First-principles data

MoO2I2 adsorbed on Mo(111) was studied in rev-vdW-DF2 (remark: a bond is so stretched that an adsorbate may be little more than its pieces; some starts fell apart, so it may be short-lived), where its minimum Mo-Mo bond length between adsorbate and surface equals 2.50 Å, its closest I(ads)–Mo(surf) contact equals 2.72 Å, its closest O(ads)–Mo(surf) contact equals 2.01 Å, its internal Mo-I bond length of the adsorbate equals 2.96 Å and its d_max(Mo-O) within the adsorbate equals 2.02 Å. Within rev-vdW-DF2, Mo(NH₃)Cl₄/β-Mo₂N(001) (mixed Mo/N termination) is found to have a minimum Mo-Mo bond length between adsorbate and surface of 2.89 Å, a closest Cl(ads)–Mo(surf) contact of 2.47 Å, a d_max(Mo-Cl) within the adsorbate of 2.46 Å, an internal Mo-N bond length of the adsorbate of 2.27 Å and an internal N-H bond length of the adsorbate of 1.02 Å.